ωB97M-V//r²SCAN+rVV10 gives PH3/α-Al2O3(0001) (clean surface) (0.73 intact molecules per nm²) (remark: not checked against measurements) a binding energy to the surface (negative if bound) of -0.89 eV.
r²SCAN+rVV10 predicts that Mo(CO)6 on the monoclinic HfO2(-111) facet, hydroxylated with 2.3 terminal and 2.3 bridging OH per nm² and carrying 2.3 H2O per nm² (0.76 intact molecules per nm²) (remark: not checked against measurements) has a binding energy to the surface (negative if bound) of -0.67 eV.
ωB97M-V//r²SCAN+rVV10 predicts that ZnEt2 adsorbed on amorphous SiO2 with 2.1 OSiMe3 and 2.1 OH per nm² (0.69 intact molecules per nm²) (remark: not checked against measurements; one small patch, and a learned potential made the glass; the surface is metastable, as it has a lower form) has a binding energy to the surface (negative if bound) of -0.90 eV.
optB88-vdW//rev-vdW-DF2 predicts that MoCl4 adsorbed on Mo(110) (remark: the same calculation in rev-vdW-DF2 missed its lab check; some starts fell apart, so it may be short-lived) has a ΔE_ads (negative for stable adsorption) of -5.64 eV and a formation energy relative to Mo(s), HCl(g) and H2(g) of -6.44 eV.
r²SCAN+rVV10//rev-vdW-DF2 gives F-precovered Ir(111) (13.6 F per nm²) with adsorbed N2H4 (periodic surface cell of 1.03 square nanometres) (remark: the same calculation in rev-vdW-DF2 missed its lab check on clean surfaces) a ΔE_ads (negative for stable adsorption) of -5.06 eV and an adsorption energy relative to that on the clean surface (positive = destabilized) of -3.06 eV.
vdW-DF2 predicts that H2O(ads) on clean Ti(0001) (0.84 intact molecules per nm²) (remark: the same calculation in r2SCAN+rVV10 missed its lab check; at best metastable, as a reacted form is lower in r2SCAN+rVV10) has a binding energy to the surface (negative if bound) of -0.76 eV.
RPBE-D3//r²SCAN+rVV10 gives benzene adsorbed on β-Si3N4(0001) with 6.0 NH2 and 6.0 NH per nm² (0.67 intact molecules per nm²) (remark: not checked against measurements) a binding energy to the surface (negative if bound) of -0.39 eV.
RPA+rSE@PBEsol//r²SCAN+rVV10 predicts that H2O adsorbed on fluorinated rutile TiO2(110), with 5.2 terminal F and 5.2 bridging F per nm² (coverage 0.87 per nm², intact) (remark: not checked against measurements; depends on the slab's thickness; the surface is metastable, as it has a lower form) has a binding energy to the surface (negative if bound) of -0.52 eV.